Calculated properties

Compound, Symmetry, Theory, Lowest ω_opt(Γ) (< 0 if imaginary) [cm-1]
Pb4MgSe2Te3, I4mm, DFT (PBEsol), 13.79